PBE predicts that Cs2YAgF6 in Fm-3m ((110)-plane biaxial strain: +3%) (remark: doubtful) has a hole eff. mass (directional harmonic avg.) of 2.393 m₀.
LDA gives h-BN (remark: doubtful) a hole eff. mass (directional harmonic avg.) of 1.108 m₀.